Computed values

Calculations on Cs2AgTaS4 (space group Fddd) with HSEsol yield a theoretical band gap of 3.15 eV. With DFT-r2SCAN, we obtain for triclinic U$_5$N$_4$F (space group P$\bar{1}$) a theoretical band gap of 0.00 eV. Calculations on orthorhombic Na$_2$Pd$_3$O$_4$ (space group Immm) with DFT-HSE06 yield a theoretical band gap of 1.97 eV. Calculations on rhombohedral CuAl$_3$TaN$_5$ (space group R3m) with DFT-HSE06 yield a theoretical band gap of 1.53 eV.